MgCd2SSe2 (Immm) was studied in DFT-PBEsol, where its B0 equals 74 GPa.
Within DFT-PBEsol, Zr3AuN (Pm-3m) is found to have a B0 of 173 GPa.
Within MACE-MPA-0 (machine-learned potential), Rh10SiGe5 (Pm) is found to have a B0 of 192 GPa.
Y2C3N6 (C2/m) was studied in DFT-PBEsol, where its B0 equals 109 GPa.
Nb2TiC3 (C2/m) was studied in DFT-PBEsol, where its B0 equals 303 GPa.
Within MACE-MPA-0 (machine-learned potential), Mn3FeB2C2 (Pm) (remark: doubtful: it relaxed to a cell whose proportions differ from the given one's by over 8%) is found to have a B0 of 223 GPa.
Sc2Pt4AlSi (Amm2) was studied in PET-OMat-S (machine-learned potential), where its B0 equals 158 GPa.
Within MACE-MPA-0 (machine-learned potential), Sn2SSe2Te (Imm2) is found to have a B0 of 30 GPa.
Within PET-MAD-S 1.6 (machine-learned potential), Mg6ZrSc7 (Amm2) is found to have a B0 of 47 GPa.
Within DFT-PBEsol, Sn2Ge3C (Cm) is found to have a B0 of 69 GPa.
Within PET-OMat-S (machine-learned potential), RuRh8 (I4/mmm) is found to have a B0 of 250 GPa.
MgScTi4Co6 (I4/mmm) was studied in MACE-MPA-0 (machine-learned potential), where its B0 equals 138 GPa.
Within MACE-MPA-0 (machine-learned potential), BaTiV2O8 (C2/m) is found to have a B0 of 48 GPa.
Au2SnBi (Pmmn) was studied in DFT-PBEsol, where its B0 equals 92 GPa.
Within DFT-r2SCAN, MnGa3 (P42/mnm) is found to have a B0 of 108 GPa.
Cd3Zn2SeTe4 (I-4m2) was studied in Stillinger-Weber (force field), where its B0 equals 51 GPa.